DFT results

Calculations on CsInHf2O6 in P4/mmm with MACE-MPA-0 (machine-learned potential) (remark: without LO-TO splitting) yield a highest-frequency Γ mode without LO–TO splitting of 719 cm⁻¹.

With PBE+D3(BJ), we obtain for hafnium silicon telluride in P4/nmm (remark: without LO-TO splitting) a highest-frequency Γ mode without LO–TO splitting of 326 cm⁻¹.

Calculations on hcp palladium in P6_3/mmc (+2.25% shear, axes [1-100] and [0001]) with rev-vdW-DF2 (remark: without LO-TO splitting) yield a highest-frequency Γ mode without LO–TO splitting of 219 cm⁻¹.

Calculations on YPbPI2 in P-6m2 (under an applied pressure of 4 GPa) with PET-OMAD-S+D3(BJ) (machine-learned potential) (remark: without LO-TO splitting) yield a highest-frequency Γ mode without LO–TO splitting of 420 cm⁻¹.

With PET-MAD-S 1.6 (machine-learned potential), we obtain for TiTaAl6 in Cmmm (remark: without LO-TO splitting) a highest-frequency Γ mode without LO–TO splitting of 373 cm⁻¹.

Calculations on TiAl2 in Cmmm (under biaxial strain of -3.6% in the (001) plane, other dimensions fixed) with EAM (force field) (remark: without LO-TO splitting) yield a highest-frequency Γ mode without LO–TO splitting of 454 cm⁻¹.

With revPBE+D3(BJ), we obtain for Na3As-type lithium phosphide (biaxially strained by +3% in the (0001) plane) (remark: without LO-TO splitting) a highest-frequency Γ mode without LO–TO splitting of 563 cm⁻¹.

With MACE-MPA-0 (machine-learned potential), we obtain for ordered Sn0.3Ge0.6Si0.1 in R3m (remark: without LO-TO splitting) a highest-frequency Γ mode without LO–TO splitting of 328 cm⁻¹.

Calculations on SnPb2Si3Ge6 in P31m (-0.8% biaxial strain in the (0001) plane) with r2SCAN (remark: without LO-TO splitting) yield a highest-frequency Γ mode without LO–TO splitting of 355 cm⁻¹.

Calculations on Rb2Na2PBr in P4mm with LDA (remark: without LO-TO splitting) yield a highest-frequency Γ mode without LO–TO splitting of 260 cm⁻¹.

With PBE, we obtain for Na4Ca2CS2 in P4/mmm (remark: without LO-TO splitting) a highest-frequency Γ mode without LO–TO splitting of 327 cm⁻¹.

With MACE-MPA-0 (machine-learned potential), we obtain for Ca2ZrTaO6 in P4/mmm (remark: without LO-TO splitting) a highest-frequency Γ mode without LO–TO splitting of 715 cm⁻¹.